Formula & Symmetry & Case & Theory & Remark & Surface energy γ [J m-2] \\
\hline
CaMnSb2 & P4/nmm & (100) surface, 6.4 Å film & HISS & not the ground state; doubtful: it includes the strain energy of another functional's geometry & 1.18 \\
(110)-oriented Sc₄Rh₅In surface & No. 123 & slab thickness = 9.1 Å & PBEsol & - & 1.71 \\
(110)-oriented Heusler MgNi₂Sb surface & - & slab thickness = 4.3 Å & PBEsol & - & 0.88 \\
barium disilicide (BaSi₂) & No. 191 & (101̄1) surface plane, slab thickness = 8.7 Å & r2SCAN & doubtful: the reference from which the result counts may be unsound & 0.40 \\
Ag2HgSiS3Te & Cm & (010) surface, 4.0 Å film & HSE06 & - & 0.27 \\
(112̄0)-oriented Co₃Ni surface & No. 166 & slab thickness = 4.9 Å & r2SCAN+rVV10 & doubtful: it includes the strain energy of another functional's geometry & 2.89 \\
(112̄0)-oriented InGa₄PSb₄ surface & No. 160 & slab thickness = 4.3 Å & HSE06 & doubtful: it includes the strain energy of another functional's geometry & 0.36 \\
(110)-oriented Zn₂SnSiN₄ surface & No. 31 & slab thickness = 8.4 Å & r2SCAN+D3(BJ)-ATM & - & 1.90 \\
(100)-oriented HfZr₂N surface & No. 36 & slab thickness = 4.8 Å & rev-vdW-DF2 & doubtful: it includes the strain energy of another functional's geometry & 2.24 \\
neptunium diantimonide (NpSb₂) & No. 64 & (110) surface plane, slab thickness = 4.3 Å & r2SCAN & doubtful: it includes the strain energy of another functional's geometry & 0.44 \\
(001)-oriented MgTi₄O₈ surface & No. 216 & slab thickness = 4.2 Å & HISS & doubtful: it includes the strain energy of another functional's geometry & 0.69 \\
(100)-oriented SrFeRhAs₂ surface & No. 119 & slab thickness = 4.0 Å & r2SCAN & - & 0.84 \\
(100)-oriented LaNiGe surface & No. 129 & slab thickness = 6.3 Å & r2SCAN & - & 1.08 \\
(010)-oriented Tl₃SeF surface & No. 11 & slab thickness = 8.4 Å & MS0 & doubtful: it includes the strain energy of another functional's geometry & 0.14 \\
(110)-oriented CuAsTe₃ surface & No. 36 & slab thickness = 12.4 Å & optPBE-vdW & doubtful: it includes the strain energy of another functional's geometry & 0.29 \\
SrCaSi4 & I-4m2 & (100) surface, 6.5 Å film & MACE-MPA-0 (machine-learned potential) & - & 0.75 \\
(101)-oriented TiAu₄ surface & No. 87 & slab thickness = 13.5 Å & SOGGA & doubtful: it includes the strain energy of another functional's geometry & 1.89 \\
(001)-oriented Pt₆Ni₅P surface & No. 71 & slab thickness = 17.2 Å & HSE06 & doubtful: it includes the strain energy of another functional's geometry & 1.80 \\
(100)-oriented PuPd₂Si₂ surface & No. 139 & slab thickness = 6.1 Å & PBEsol & not the ground state & 1.74 \\
(001)-oriented Pb₄SSe₂Te surface & No. 12 & slab thickness = 7.1 Å & PBEsol & doubtful: the cell's symmetry or starting geometry may have kept it from a lower structure & 0.65 \\
Ni2AgCu5 & Pmm2 & (110) surface, 10.4 Å film & r2SCAN+rVV10 & doubtful: it includes the strain energy of another functional's geometry & 1.83 \\
Rb2PdH4 & I4/mmm & (100) surface, 6.0 Å film & AM05 & doubtful: it includes the strain energy of another functional's geometry & 0.20 \\
(001)-oriented Au₄Cu₂Zn₃ surface & No. 12 & slab thickness = 17.7 Å & BEEF-vdW & doubtful: it includes the strain energy of another functional's geometry & 0.75 \\
(110)-oriented Sr₃Bi₂O surface & No. 63 & slab thickness = 11.3 Å & r2SCAN+D3(BJ) & - & 0.74 \\